First-principles data

HSE06+D3 predicts that monoclinic Nb$_2$MoO$_{12}$Se$_2$ (C2) has a calculated minimum direct energy gap of 3.52 eV, a crystallographic density D$_x$ of 4.31 g/cm^3 and an energy above the lowest-energy combination of other phases of 66 meV/atom. GGA-PBE predicts that a surface of F–Si–NH–Si(O)(O)–NH$_2$ dimers strained by −1% has a strain and crowding energy E$_{strain}$+crowding of 0.26 eV per dimer and an E$_{ion}$ of 4.35 eV. r2SCAN+D4 gives monoclinic ZnBiO$_2$Cl (P2$_1$/m) a calculated band-gap energy of 2.18 eV. r2SCAN+rVV10 predicts that BaPtGe (P213) has a crystallographic density D$_x$ of 8.72 g/cm^3, an E$_{coh}$ per atom of 5.15 eV/atom and a DOS at the Fermi level of 0.20 per eV per atom.